Calculated properties

At the r2SCAN+rVV10 level, BiSnAu₂ (No. 59) shows a density of states at the Fermi level of 0.37 per eV per atom. At the r²SCAN level, WMo6Cr (P4/mmm) shows a reflectivity at 450 nm of 59 %, a reflectivity at 550 nm of 60 %, a reflectivity at 633 nm of 58 % and a reflectivity at 650 nm of 58 %. At the r²SCAN level, SnInZn₄ (No. 216) shows a D(EF) with spin-orbit interaction of 0.39 per eV per atom. According to r²SCAN, SnInIrCa (No. 36) has a G-modulus of 39.8 GPa, a Young's modulus of 103 GPa, a transverse contraction ratio of 0.29, a mass per unit volume of 8.67 g/cm³, a hydrostatic bulk modulus of 80.2 GPa and a universal anisotropy of 0.75. At the r2SCAN+U level, Ce4AmO9 (Imm2) shows a local magnetic moment on Am of 5.31 Bohr magnetons. According to r²SCAN, Mg2AuGe (Pmmn) has a ratio of absorption cross-section to particle volume for a small sphere suspended in water at wavelengths of 400 to 700 nm of 14 μm²/μm³ and a ratio of absorption cross-section to particle volume for a small sphere suspended in water at wavelengths of 700 to 1350 nm of 2.0 μm²/μm³. At the r2SCAN+U level, Mo₄O₁₁ (No. 9) shows a computed minimum direct band gap of 0.72 eV. At the r2SCAN+U level, PaCrBiO₅ (No. 15) shows a computed minimum direct band gap of 0.26 eV and a computed band gap with SOC of 0.16 eV. According to r²SCAN, Al₄CuZr₂ (No. 63) has a ρ × λ (worst axis) of 24.6 ×10⁻¹⁶ Ω m². At the r²SCAN level, Sn₂GaY₃ (No. 62) shows an electric field gradient Vzz at Ga of -6.32 ×10²¹ V/m², an electric field gradient asymmetry η at the gallium nucleus of 0.41, an absolute value of the nuclear quadrupole coupling constant of gallium of 26.1 MHz and a max. NQR freq. (Ga) of 13.4 MHz. According to r²SCAN, Sn₅In₂Ca₄ (No. 10) has a D(EF) with spin-orbit interaction of 0.39 per eV per atom. At the r2SCAN+rVV10 level, La₂ONAt (No. 12) shows a hole mass along the b-axis of 2.3 m0 and a m* of holes at 8° from the a-axis of 38 m0. At the r²SCAN level, ZnRuHf₆ (No. 139) shows a density of states at the Fermi level of 0.68 per eV per atom. At the HSE06 level, EuAtBr (No. 62) shows a computed band-gap energy of 3.12 eV. At the r2SCAN+rVV10 level, C₃₆H₃₄N₂ (No. 2) shows a m* of holes at 4° from the a-axis of 0.99 m0 and a hole effective mass at 19° from the c axis of 12 m0. According to r²SCAN, AlCr₅V₄ (No. 123) has an electric field gradient Vzz at Al of -0.89 ×10²¹ V/m², an electric field gradient asymmetry η at the aluminum nucleus of 0.00, an absolute value of the nuclear quadrupole coupling constant of aluminum of 3.14 MHz and a max. NQR freq. (Al) of 0.942 MHz. At the r²SCAN level, Cu₂Zr₃ (No. 123) shows a ratio of absorption cross-section to particle volume for a small sphere suspended in water at wavelengths of 400 to 700 nm of 19 μm²/μm³ and a ratio of absorption cross-section to particle volume for a small sphere suspended in water at wavelengths of 700 to 1350 nm of 5.1 μm²/μm³. At the r2SCAN+rVV10 level, NOClF₄ (No. 108) shows a mean N Bader volume of 9.4 Å³, a mean Cl Bader volume of 14.4 Å³, a mean O Bader volume of 12.1 Å³ and a mean F Bader volume of 14.5 Å³. At the r2SCAN+rVV10 level, Zn₃LaSb₃ (No. 194) shows an average volume per atom of 27.0 Å^3/atom. At the r²SCAN level, Pd₂SrGe₂ (No. 139) shows a formation energy of -0.73 eV atom⁻¹. At the r2SCAN+rVV10 level, TiTeSe (No. 12) shows a wavelength of the reflectance dip of 540 nm and a reflectivity at the dip wavelength of 31 %. According to r²SCAN, ZrAg₂TeO₆ (No. 148) has an electric field gradient Vzz at Te of -0.41 ×10²¹ V/m², an electric field gradient asymmetry η at the tellurium nucleus of 0.00, an electric field gradient Vzz at O of 10.8 ×10²¹ V/m², an electric field gradient asymmetry η at the oxygen nucleus of 0.18, an absolute value of the nuclear quadrupole coupling constant of oxygen of 6.67 MHz and a max. NQR freq. (O) of 1.99 MHz. At the r2SCAN+rVV10 level, SnBaRb₂Te₄ (No. 121) shows a computed SOC-corrected minimum direct gap of 1.26 eV. According to r²SCAN, PdIrMg₂ (No. 225) has an unscreened plasma energy of the conduction electrons of 6.54 eV, a lowest plasmon energy of 15.45 eV, a quasi-static Q_LSPR (−ε1/ε2) at 633 nm of 0.69, a solar-weighted absorptance of an optically thick sample of 31 %, a T_vis of a 10 nm film of 29 % and an average interband contribution to Im(ε) in the 800–2500 nm range of 27. According to HSE06, C16H18Cl2N2O10Pd (P-1) has a computed band-gap energy of 3.81 eV. At the r²SCAN level, PdNi₂Se₄ (No. 227) (remark: metallic, and in good metals electrons carry most of the heat) shows a bulk-to-shear modulus ratio of 4.16, a longitudinal sound velocity vL of 4.38 km s⁻¹, a shear wave velocity of 1.87 km s⁻¹, a mean sound speed of 2.11 km s⁻¹, a Debye characteristic temperature of 237 K and a minimal lattice thermal conductivity (k_min) of 0.64 W/m·K. At the r²SCAN level, Y6GaAs2Se3 (C2/m) shows a density of states at the Fermi level of 0.26 per eV per atom. At the r²SCAN level, Y₆CP₂Se₃ (No. 12) shows an unscreened plasma energy of the conduction electrons of 3.72 eV, a lowest unscreened intraband plasma energy over electric-field directions of 3.21 eV, a lowest plasmon energy of 1.47 eV, a transparency window width above the plasmon energy of 0.00 eV, a solar-weighted absorptance of an optically thick sample of 64 % and a T_vis of a 10 nm film of 63 %. According to r²SCAN, Pt₈Rh₂Mg (No. 12) has a density of states at the Fermi level of 1.24 per eV per atom. At the r²SCAN level, LaPd4Pt2 (I4/mmm) shows an elastic stiffness constant C11 of 211 GPa, an elastic stiffness constant C12 of 167 GPa, an elastic stiffness constant C13 of 110 GPa, an elastic stiffness constant C33 of 278 GPa, an elastic stiffness constant C44 of 46.2 GPa and an elastic stiffness constant C66 of 56.2 GPa. At the r2SCAN+U level, NiB2S4O16 (C2/c) shows an electric field gradient Vzz at Ni of -3.17 ×10²¹ V/m², an electric field gradient asymmetry η at the nickel nucleus of 0.07, an absolute value of the nuclear quadrupole coupling constant of nickel of 12.4 MHz, a max. NQR freq. (Ni) of 6.21 MHz, an electric field gradient Vzz at B of 0.35 ×10²¹ V/m² and an electric field gradient asymmetry η at the boron nucleus of 0.42. At the r²SCAN level, Fe2Sb3Te (Pm) shows a G-modulus of 57.4 GPa, a Young's modulus of 134 GPa, a transverse contraction ratio of 0.17, a mass per unit volume of 7.94 g/cm³, a hydrostatic bulk modulus of 59.9 GPa and a universal anisotropy of 2.5.